{"compound": "ZrMoO5", "space_group": "#15", "system": "H on the O site (H_O) (site 2 of 3), 1 in 20", "method": "DFT-r2SCAN", "remark": "doubtful: the result may have an error that comes from the set-up or the analysis", "highest spin moment of any atom [Bohr magnetons]": 0.434}
{"compound": "Cr2O3", "space_group": "Immm", "method": "DFT-PBEsol", "remark": "not the ground state", "highest spin moment of any atom [Bohr magnetons]": 2.813, "experiment": "Cr2O3 (R-3c): ordered moment 2.76 μB (for Cr, extrapolated to 0 K)"}
{"compound": "FePt4Zn", "space_group": "P4/mmm", "method": "DFT-HSE06", "remark": "doubtful: the cells may be in different spin or electronic states, so their differences needn't come from the stated change", "highest spin moment of any atom [Bohr magnetons]": 3.669}
{"compound": "UCrO4(001) surface", "space_group": "#14", "system": "10.7 Å film", "method": "DFT-HSE06", "highest spin moment of any atom [Bohr magnetons]": 2.412}
{"compound": "K2FeGeTe4", "space_group": "I-42m", "method": "DFT-r2SCAN", "highest spin moment of any atom [Bohr magnetons]": 3.513}
{"compound": "TbRuGa3", "space_group": "#221", "system": "Cu on the Ru site (Cu_Ru), 1 in 6", "method": "DFT-r2SCAN", "highest spin moment of any atom [Bohr magnetons]": 6.017}
{"compound": "Cs2TlMnCl6(110) surface", "space_group": "#225", "system": "7.5 Å film", "method": "DFT (LDA)", "highest spin moment of any atom [Bohr magnetons]": 3.695}
{"compound": "CsGdS2", "space_group": "R-3m", "method": "PBEsol+SOC", "remark": "doubtful", "highest spin moment of any atom [Bohr magnetons]": 6.734, "maximum on-site orbital magnetic moment (absolute value) [Bohr magnetons]": 0.032}
{"compound": "MnS2", "space_group": "P-3m1", "method": "HSE03", "highest spin moment of any atom [Bohr magnetons]": 3.474, "experiment": "MnS2 (pyrite, Pa-3): ordered moment 5 μB (for Mn)"}
{"compound": "YFeF6", "space_group": "#12", "method": "HISS", "highest spin moment of any atom [Bohr magnetons]": 4.308}
{"compound": "K2NiO2", "space_group": "#139", "method": "OFR2", "highest spin moment of any atom [Bohr magnetons]": 1.232}
{"compound": "CsCl-type neptunium monotelluride", "method": "HSEsol", "highest spin moment of any atom [Bohr magnetons]": 4.147}
{"compound": "vanadium(III) chloride", "space_group": "#12", "method": "HSE06+D3(BJ)", "highest spin moment of any atom [Bohr magnetons]": 1.839}
{"compound": "MnCoO4", "space_group": "#12", "system": "2D sheet, 3 layers", "method": "HISS", "highest spin moment of any atom [Bohr magnetons]": 2.829}
{"compound": "Ba2CuP2O8", "system": "(001) thin film, about 13 Å thick, with Se for the outermost O", "method": "DFT-HSE06", "highest spin moment of any atom [Bohr magnetons]": 0.728}
{"compound": "MoVS2Se2", "space_group": "#187", "method": "HSE06+D3(BJ)", "highest spin moment of any atom [Bohr magnetons]": 1.214}